{"compound": "MoSe2Te2W", "space_group": "Cm", "system": "uniaxially strained by +2.4% along [010]", "method": "DFT-LDA", "theoretical smallest direct gap [eV]": 0.959}
{"compound": "molybdenum nitride (Mo3N2)", "space_group": "R-3m", "method": "DFT (PBE)", "theoretical band gap [eV]": 0.00}
{"compound": "yttrium aluminum nitride (Y2Al3N5)", "space_group": "R-3m", "method": "AM05", "volume [Å³ per atom]": 10.7}
{"compound": "GeN2Zn", "space_group": "P-6m2", "method": "PBE+D3(BJ)", "density [g/cm³]": 5.332, "mean distance to the nearest neighbour [Å]": 1.879, "lattice constant a [Å]": 3.254, "lattice constant c [Å]": 5.638, "mean distance from the Ge site to its 3 nearest neighbours [Å]": 1.879}
{"compound": "indium gallium zinc oxide (InGaZnO4)", "space_group": "R3m", "system": "[11-20] axis strained by +2%, remaining dimensions unchanged", "method": "AM05", "remark": "doubtful", "hole mass (harmonic mean over directions) [m_e]": 1.000}
{"compound": "AlB2-type B2Y", "system": "under biaxial strain of +2.4% in the (0001) plane, other dimensions fixed", "method": "WC", "density of states within about 0.2 eV of the Fermi level [states/eV per atom]": 0.322, "mean Fermi velocity [10⁵ m/s]": 6.001}
{"compound": "lead zinc selenide (Pb4ZnSe5)", "space_group": "I4/mmm", "method": "DFT (PBEsol)", "density [g/cm³]": 7.965, "mean distance to the nearest neighbour [Å]": 2.767, "lattice constant a [Å]": 4.269, "lattice constant c [Å]": 29.49, "mean distance from the Zn site to its 6 nearest neighbours [Å]": 2.849}
{"compound": "rhombohedral perovskite AlLaO3", "system": "biaxially strained by +1% in the (0001) plane", "method": "r2SCAN meta-GGA", "remark": "doubtful", "hole mass (harmonic mean over directions) [m_e]": 1.167}